First-principles data

HSEsol run on Mn2Rh3Sb (P-3m1), (10-10) surface, 11.3 Å film (remark: doubtful: it includes the strain energy of another functional's geometry) finished: γ_surf = 1.99 J m-2
vdW-DF3-opt2 run on B2 C1 Ni2 Sc1 (I4/mmm, no. 139), (100)-oriented surface, thickness t = 8.4 Å finished: D(E) averaged from about 0.2 eV below to about 0.2 eV above E_F = 0.581 states/eV per atom
r²SCAN run on Al1 In5 N1 P5 (Cm, no. 8), neutral vacancy on the phosphorus sublattice (site 3 of 5), 24 atoms per supercell finished: average outward movement of the atoms coordinating the defect site = -0.134 Å, largest displacement of a host atom = 0.275 Å
PET-MAD-S 1.6 (machine-learned potential) run on ordered CdS0.25Se0.75 (Amm2, no. 38), neutral selenium interstitial, pure-element reservoirs, 32-atom supercell finished: defect formation enthalpy ΔH_f = 1.42 eV
MACE-MPA-0 (machine-learned potential) run on In5AlP4As2 (Pm), Sn substituting for Al, 1 in 4 finished: substitutional energy = 1.22 eV
v2-sregTM run on La2 O9 W2 (P-1, no. 2), barium substitutional on tungsten (5-fold site), 1 in every 4 substituted finished: total spin moment m_s of the cell = 4 Bohr magnetons, largest atomic spin magnetic moment = 0.660 Bohr magnetons
GGA-PBEsol run on Nb1 Sn4 Ti1 (I4/mcm, no. 140), hafnium substitutional on niobium, 1 in every 4 substituted finished: substitutional energy = 0.03 eV
GGA-PBEsol run on half-Heusler ScNiBi, (110)-oriented surface, thickness t = 6.5 Å (remark: doubtful) finished: work function Φ = 3.92 eV
r²SCAN run on Al1 Co2 Mg1 (I4/mmm, no. 139) finished: calculated E_g = 0.00 eV
v2-sregTM run on Bi4 Ni1 (P4/nbm, no. 125), (100)-oriented surface, thickness t = 9.7 Å finished: work function Φ = 3.72 eV
OFR2 run on Al4 Mo1 (Cm, no. 8), germanium substitutional on aluminum (site 1 of 7), 1 in every 24 substituted (remark: doubtful: it includes the strain energy of another functional's geometry) finished: substitutional energy = 0.30 eV
r²SCAN run on Al1 As1 Ca2 Ge1 (P-1, no. 2), neutral vacancy on the arsenic sublattice, pure-element reservoirs, 30-atom supercell finished: defect formation enthalpy ΔH_f = 3.36 eV
HISS run on H1 K1 Se3 (P-1, no. 2), (100)-oriented surface, thickness t = 6.3 Å (remark: doubtful: it includes the strain energy of another functional's geometry) finished: γ_surf = 0.09 J m-2
GGA-PBEsol run on Na2PdZnO4 (P2/m) (remark: doubtful: the gap is so narrow that the bands may be inverted) finished: orientationally averaged effective hole mass (harmonic average) = 1.406 m_e
LDA run on Ir1 Mo3 Pt2 (P2/m, no. 10), (100)-oriented surface, thickness t = 9.7 Å finished: work function Φ = 5.16 eV
GGA-PBEsol run on Ca2IrPd3Ga4 (C222), Sn substituting for Ga (site 1 of 3), 1 in 12 finished: substitutional energy = 0.22 eV
HSE run on Au2 Cu2 Li1 Zr1 (Imm2, no. 44) finished: D(E) averaged from about 0.4 eV below to about 0.4 eV above E_F = 0.434 states/eV per atom
HISS run on Cd2 Hg1 Te3, (100)-oriented film, thickness ≈ 14 Å, indexed as {11-20} in the underlying hexagonal cell, S substituted for the outermost Te finished: calculated E_g = 1.92 eV
r2SCAN+D3(BJ) run on MgCd2ZnSe4 (P3m1), (11-20) surface, 8.4 Å film finished: electron affinity χ = 3.85 eV
r²SCAN run on Ba2YSnO6 (Fm-3m), S substituting for O, 1 in 18 finished: substitutional energy = 0.97 eV
rMS-RPBEl run on Ir1 Pt3 Sb8 (R-3, no. 148), neutral vacancy on the antimony sublattice (next to 3 Pt and 1 Sb), 24 atoms per supercell finished: D(E) averaged from about 0.4 eV below to about 0.4 eV above E_F = 0.399 states/eV per atom
HSE run on Ba4 Bi1 O1 Sb1 (I4mm, no. 107), (100)-oriented surface, thickness t = 10.4 Å finished: calculated E_g = 0.68 eV
r2SCAN+rVV10 run on SrCaPb2Te4 (P2/m), Bi substituting for Pb (site 1 of 2), 1 in 8 finished: substitutional energy = 1.69 eV
r2SCAN+SOC run on Ag2 S1 Se2 Sn1 (Cm, no. 8), cadmium substitutional on silver, 1 in every 12 substituted (remark: doubtful: it includes the strain energy of another functional's geometry) finished: substitutional energy = -0.50 eV
r²SCAN run on Al1 Ga4 In5 P4 Sb6 (Cm, no. 8) finished: crystal density = 5.110 g/cm3, mean nearest-neighbour distance = 2.526 Å, a = 35.22 Å, cell parameter along the b axis = 4.311 Å, c lattice constant = 7.444 Å, angle β between the conventional lattice vectors a and c = 94.14 degrees
HSE run on Cd4 S3 Se2 Zn1 (Cm, no. 8), neutral interstitial hydrogen atom, 30 atoms per supercell finished: calculated largest energy gap near the Fermi level = 1.680 eV, calculated gap between the highest occupied and lowest unoccupied levels = 0.000 eV
HSE run on S2 Sc6 Se1 Te3 (C2/m, no. 12), neutral antisite scandium on the tellurium sublattice (site 2 of 2), 36 atoms per supercell finished: D(E) averaged from about 0.4 eV below to about 0.4 eV above E_F = 0.439 states/eV per atom
r²SCAN run on Fe13 Ge3 (Pm-3m, no. 221), manganese substitutional on germanium, 1 in every 6 substituted (remark: doubtful: it includes the strain energy of another functional's geometry) finished: substitutional energy = 0.57 eV
mBEEF run on ordered Si0.5Sn0.5 (Pnnm, no. 58), (010)-oriented surface, hydrogen-terminated film, 12.7 Å thick finished: valence band maximum below the vacuum level = 4.94 eV
evGW@r2SCAN run on Bi1 Cs1 I6 In1 Rb1 (F-43m, no. 216) finished: calculated E_g = 1.22 eV
GGA-PBEsol run on Co1 Ti2 (Fd-3m, no. 227), niobium substitutional on titanium (6-fold site), 1 in every 16 substituted finished: D(E) averaged from about 0.4 eV below to about 0.4 eV above E_F = 1.248 states/eV per atom
MACE-MPA-0 (machine-learned potential) run on Co5 V1 (Cmmm, no. 65) (remark: without LO-TO splitting) finished: ω_max(Γ) = 246 cm-1